Computed values

TS of In–N bond cleavage by OH⁻ in water, for the In(NH2)2(NH3)–NHIn(NH2)2(NH3) cluster model of InN, 3 further explicit waters, etchant at 1 mol/L, hydrolysis; at this point: In-N breaks
functional: B3LYP-D4/C-PCM
r(In–N_leaving): 3.014 Å
imaginary frequency (absolute value): 122 cm^-1

Int2 (InCl2(H2O)-NHIn(OH)2(H2O) + H3PO4, In–N cleavage, InN cluster model, aq.), 3 further explicit waters, etchant at 1 mol/L, a path on which the metal first binds the new group; at this point: with the bond whole and a new group other than water on the metal
functional: B3LYP-D4/C-PCM
r(In–N_leaving): 2.228 Å